Relaxed structures from a DFT study of gaseous MnCp(CO)(NH3); name: ammine(carbonyl)(cyclopentadienyl)manganese

They can include metastable forms and fragments. An ion may have rearranged or come apart. Learned potentials proposed many of the starting structures.

The neutral form of MnCp(CO)(NH3) (6 C, 8 H, 1 Mn, 1 N and 1 O atoms, triplet), relaxed in ωB97X-D3(BJ):
17
pbc="F F F"
Mn 0.067 0.312 -0.474
C -1.457 -1.17 -0.009
C -0.204 -1.835 -0.248
C 0.704 -1.425 0.761
C 0.036 -0.488 1.602
C -1.307 -0.362 1.147
H -2.368 -1.304 -0.591
H -0.01 -2.556 -1.041
H 1.741 -1.748 0.861
H 0.463 0.003 2.479
H -2.076 0.273 1.59
C -0.217 0.481 -2.219
O -0.45 0.507 -3.359
N 1.13 2.089 -0.148
H 0.564 2.883 -0.43
H 1.425 2.239 0.812
H 1.959 2.101 -0.735

The cation of MnCp(CO)(NH3) (6 C, 8 H, 1 Mn, 1 N and 1 O atoms, charge +1, sextet), relaxed in ωB97X-D3(BJ):
17
pbc="F F F"
Mn 0.169 0.424 -0.325
C -1.485 -1.168 0.033
C -0.266 -1.858 -0.217
C 0.652 -1.522 0.823
C -0.009 -0.641 1.727
C -1.324 -0.406 1.229
H -2.398 -1.24 -0.561
H -0.077 -2.553 -1.037
H 1.661 -1.923 0.939
H 0.408 -0.239 2.651
H -2.094 0.198 1.712
C -0.24 0.431 -2.711
O -0.533 0.225 -3.773
N 1.238 2.314 -0.16
H 0.664 3.133 -0.358
H 1.579 2.435 0.793
H 2.056 2.39 -0.764

The anion of MnCp(CO)(NH3) (6 C, 8 H, 1 Mn, 1 N and 1 O atoms, charge -1, quartet), relaxed in ωB97X-D3(BJ):
17
pbc="F F F"
Mn -0.018 0.305 1.286
C 1.402 0.217 -0.72
C 0.199 0.829 -1.166
C 0.012 2.028 -0.428
C 1.1 2.162 0.484
C 1.96 1.037 0.302
H 1.816 -0.725 -1.085
H -0.476 0.434 -1.927
H -0.826 2.72 -0.533
H 1.268 2.997 1.168
H 2.897 0.853 0.832
C -1.141 -0.903 1.947
O -1.908 -1.756 2.327
N -1.476 -2.818 -0.76
H -2.2 -2.337 -1.287
H -1.859 -2.925 0.178
H -0.75 -2.118 -0.618

The neutral form of Mn(CO)(NH3) (1 C, 3 H, 1 Mn, 1 N and 1 O atoms, quartet), relaxed in ωB97X-D3(BJ):
7
pbc="F F F"
Mn -0.252 -0.341 0.481
C -1.038 -1.292 1.894
O -1.525 -1.88 2.769
N 0.592 0.739 -1.082
H -0.062 0.831 -1.856
H 1.426 0.268 -1.427
H 0.858 1.674 -0.78

The cation of Mn(CO)(NH3) (1 C, 3 H, 1 Mn, 1 N and 1 O atoms, charge +1, quintet), relaxed in ωB97X-D3(BJ):
7
pbc="F F F"
Mn -0.279 -0.319 0.507
C -1.063 -1.341 1.98
O -1.513 -1.933 2.828
N 0.593 0.744 -1.103
H 0.347 0.366 -2.017
H 1.612 0.762 -1.072
H 0.303 1.721 -1.124

The anion of Mn(CO)(NH3) (1 C, 3 H, 1 Mn, 1 N and 1 O atoms, charge -1, quintet), relaxed in ωB97X-D3(BJ):
7
pbc="F F F"
Mn -0.259 -0.342 0.488
C -1.061 -1.308 1.925
O -1.554 -1.903 2.806
N 0.594 0.733 -1.078
H -0.034 0.841 -1.882
H 1.445 0.294 -1.447
H 0.869 1.686 -0.811

The neutral form of MnCp(NH3) (5 C, 8 H, 1 Mn and 1 N atoms, quintet), relaxed in ωB97X-D3(BJ):
15
pbc="F F F"
Mn -0.438 0.581 -0.122
C -0.119 -1.559 0.832
C 0.113 -1.675 -0.565
C 1.25 -0.887 -0.888
C 1.721 -0.283 0.309
C 0.875 -0.699 1.373
H -0.909 -2.059 1.394
H -0.467 -2.28 -1.263
H 1.696 -0.779 -1.878
H 2.591 0.369 0.4
H 0.981 -0.422 2.422
N -1.666 2.214 -0.46
H -2.644 1.942 -0.395
H -1.498 2.598 -1.387
H -1.486 2.941 0.229

The cation of MnCp(NH3) (5 C, 8 H, 1 Mn and 1 N atoms, charge +1, sextet), relaxed in ωB97X-D3(BJ):
15
pbc="F F F"
Mn -0.387 0.514 -0.11
C -0.137 -1.549 0.83
C 0.104 -1.664 -0.572
C 1.247 -0.873 -0.889
C 1.712 -0.267 0.316
C 0.857 -0.685 1.378
H -0.918 -2.065 1.39
H -0.463 -2.282 -1.271
H 1.709 -0.779 -1.873
H 2.59 0.374 0.414
H 0.968 -0.423 2.431
N -1.645 2.191 -0.462
H -2.637 1.959 -0.412
H -1.502 2.607 -1.382
H -1.5 2.943 0.212

The anion of MnCp(NH3) (5 C, 8 H, 1 Mn and 1 N atoms, charge -1, sextet), relaxed in ωB97X-D3(BJ):
15
pbc="F F F"
Mn -1.737 0.277 0.737
C -1.101 0.572 -1.92
C -0.244 1.481 -1.244
C 0.703 0.724 -0.503
C 0.43 -0.654 -0.72
C -0.685 -0.748 -1.595
H -1.941 0.84 -2.566
H -0.305 2.571 -1.281
H 1.502 1.135 0.119
H 0.978 -1.496 -0.291
H -1.147 -1.673 -1.949
N 1.112 -0.772 3.027
H 0.303 -0.201 3.267
H 1.424 -0.383 2.141
H 0.708 -1.671 2.777
